Simulation summary

r2SCAN run on MgTa36Si17C18 [P-6m2] finished: mass per unit volume = 12.12 g/cc, energy above the lowest-energy combination of other phases = 88 meV/atom, cohesive energy = 7.56 eV per atom, electronic DOS g(E_F) = 0.28 per eV per atom
HSE06 run on HfVO3 [R-3] finished: atomic volume = 11.8 Å^3/atom
r2SCAN run on MnAuSe2 [P63/mmc], elements: metals finished: energy cost of the most favourable interchange of two atoms of different species = 1.09 eV
HSE06 run on Ba3Y2Ge3O12 [Ia-3d] finished: calculated electronic band gap = 4.52 eV